Formula	Space group	Case	Method	Remark	Computed E_gap [eV]
rhombohedral Al2 N1 P1	R3m	-1.6% (0001) biaxial strain	HSEsol	doubtful: the step to a band edge, which was taken from another method's bands, may not hold here	0.00
Sc3InN4	Pm-3m	-	WC	-	0.40